Calculated properties

Calculations on rhombohedral SeF₆ (selenium hexafluoride) (space group #148) with r²SCAN+D4 yield a theoretical density of 3.42 g/cm³ and a decomposition energy (negative if stable) of -466 meV per atom.
With DFT-r2SCAN, we obtain for tetragonal Nb₂B (space group #140) an elongation of the equilibrium crystal habit of 1, an ECS flatness of 1.06, a Wulff area fraction of the main facet family of 39 %, an average surface energy of the equilibrium crystal shape of 2.89 J m⁻², an energy of formation of a 5 nm nanocrystal of -0.198 eV/atom and a sphericity of the equilibrium crystal shape of 0.97.
Calculations on rhombohedral Zr₃NbC₄ (space group #166) with r²SCAN+rVV10 yield an atomic volume of 12.5 Å3/atom.
Calculations on Li4Mn2Si3O10 (space group C2/c) with r²SCAN+U yield a maximum local magnetic moment of 4.17 μB, a saturation magnetization of 0.00 T and a min(E_non-FM) − E_FM of -2 meV per magnetic atom.
With DFT-HSE06, we obtain for MgCdSeS (space group Pca21) a calculated VBM–CBM gap of 2.78 eV.
Calculations on orthorhombic Mg₂HgTe₃ (130) (space group #44) with r²SCAN+rVV10 yield a specific surface energy of 0.45 J m⁻².
With DFT-r2SCAN, we obtain for tetragonal HfTaAl₆ (101) (space group #123) a work function φ of 4.32 eV.
With DFT-r2SCAN, we obtain for tetragonal VNi (100) (space group #141) a work function φ of 4.06 eV.